Simulation summary

According to r2SCAN, ordered MgMnS1.5Se0.5 in Cm, no. 8 (uniaxial strain ε = +3% along [001]) has an electron effective mass of 1.39 electron masses.
According to PBEsol, Cd4Sn3S2Te5 in Cm, no. 8 (remark: doubtful: the gap is so narrow that the bands may be inverted) has an electron effective mass of 0.23 electron masses.
At the PBEsol level, Y3ScO6 in R-3, no. 148 (+2.25% biaxial strain parallel to (10-10)) shows an electron effective mass of 0.54 electron masses.
At the LDA level, C2H10N2OSe3W in P2_1/c, no. 14 shows an electron effective mass of 2.32 electron masses.
According to r2SCAN, Ga2Al4Sb5P in P3m1 has an electron effective mass of 0.18 electron masses.
At the r2SCAN level, ordered Cd0.25Mg0.75S0.5Te0.5 in R3m, no. 160 shows an electron effective mass of 0.21 electron masses.
According to PBEsol, ordered Cd0.2Zn0.8S0.4Se0.6 in R3m, no. 160 (-1.2% biaxial strain parallel to (0001)) has an electron effective mass of 0.11 electron masses.
At the HSE06+D3(BJ) level, C6H4ClNO in P2_1, no. 4 (remark: doubtful: the cell isn't fully relaxed) shows an electron effective mass of 4.14 electron masses.
At the r2SCAN level, ordered Cd0.5Hg0.25Zn0.25S in Pm, no. 6 shows an electron effective mass of 0.13 electron masses.
According to r²SCAN+D3(BJ), C5H5ClIN in P2_1/m, no. 11 (uniaxial strain ε = -0.75% along [001]) (remark: doubtful) has an electron effective mass of 2.72 electron masses.
According to LDA, Na4CuBr5 in R3m, no. 160 has an electron effective mass of 0.33 electron masses.
According to rev-vdW-DF2, LaH2Cl in R-3m, no. 166 has an electron effective mass of 3.04 electron masses.
According to HSE06, Pb2Zn3S2Se3 in Imm2, no. 44 has an electron effective mass of 1.27 electron masses.
At the rev-vdW-DF2 level, HfSnPtS6 in P-31c, no. 163 (remark: doubtful) shows an electron effective mass of 1.41 electron masses.
According to PBEsol, tellurium(IV) oxide (TeO2) in Ima2, no. 46 (shear strain of +4.5% between the [001] and [100] directions) has an electron effective mass of 0.46 electron masses.
At the LDA level, ordered WSe0.25Te1.75 in Pm, no. 6 (+2.4% [100] uniaxial strain, lateral dimensions fixed) shows an electron effective mass of 0.50 electron masses.
According to optB88-vdW, Sc2Bi2Sb2Te9 in Cm, no. 8 has an electron effective mass of 0.84 electron masses.
According to r2SCAN, Mg3CdZn2S6 in Cm, no. 8 has an electron effective mass of 0.24 electron masses.
According to PBEsol, BaSnZrTiO6 in P4mm, no. 99 (-1.5% biaxial strain parallel to (001)) has an electron effective mass of 0.79 electron masses.
At the r2SCAN level, KOsF6 in R-3 (remark: doubtful) shows an electron effective mass of 5.84 electron masses.
According to r²SCAN+D3(BJ), monoclinic gallium monotelluride in C2/m, no. 12 has an electron effective mass of 0.24 electron masses.
At the PBEsol level, magnesium metagermanate ilmenite (uniaxial strain ε = +0.5% along [0001]) shows an electron effective mass of 0.33 electron masses.
According to PBEsol, CaTaNO2 in P4/mmm, no. 123 has an electron effective mass of 0.36 electron masses.
At the LDA level, Li2NaTaSe2S2 in Fmm2, no. 42 shows an electron effective mass of 0.92 electron masses.
According to GFN1-xTB (tight binding), ordered Sn0.5Ge0.5Si2N4 in Pm, no. 6 (uniaxial strain ε = +1% along [100]) has an electron effective mass of 1.47 electron masses.
According to MS-B86bl, NiSiS in Pca21 (on the lattice of PtSiS) (remark: doubtful) has an electron effective mass of 0.26 electron masses.
At the r²SCAN+rVV10+SOC level, ordered AlTeCl0.5Br0.5 in Cm, no. 8 shows an electron effective mass of 0.35 electron masses.
According to WC, matlockite-type BaFI has an electron effective mass of 0.46 electron masses.
At the HSE12 level, C6H9N3S2 in P2_1, no. 4 (-2.4% biaxial strain parallel to (001)) shows an electron effective mass of 2.46 electron masses.
At the r²SCAN+D3(BJ) level, naphthalene (C10H8) (at 1.5 gigapascals) shows an electron effective mass of 2.72 electron masses.
At the LDA level, C2Cl3N in P21/c (at 1.5 GPa) shows an electron effective mass of 1.11 electron masses.
According to PBEsol, AlGeTaO6 in P42nm has an electron effective mass of 0.70 electron masses.